DFT results

compound & system & method & remark & surface stress along the 6.08 Å cell edge (tensile positive) [N/m] & in-plane surface stress normal to the 6.08 Å lattice vector (positive = tensile) [N/m] & shear surface stress along the 6.08 Å cell edge (absolute value) [N/m] \\
\hline
β-Ga2O3 film (C2/m phase, (-201) orientation, free-standing, 6 cation layers) & indexed on a 12.2 × 3.0 × 5.8 Å cell, 2×1 cell, with 1 × (3 O replaced by 2 N) on each face per 45 Å² cell & r²SCAN+rVV10 & not checked against measurements & -1.10 & -2.08 & 0.21 \\